{"compound": "O vacancy near the interface of an amorphous Al2O3 layer on a WSe2 monolayer", "system": "distance to interface 2 = 3.8 Å, in a-Al2O3, Al coordination number 3", "method": "r2SCAN+rVV10", "remark": "one site in one model; one charge is only metastable; a nearby site is lower; a lower state of another sort isn't counted; not converged with the cell's size; a lower structure may be missing; the same calculation in HSE06 missed its lab check", "defect level (+2/0) above the valence band edge of monolayer WSe2 [eV]": 1.50}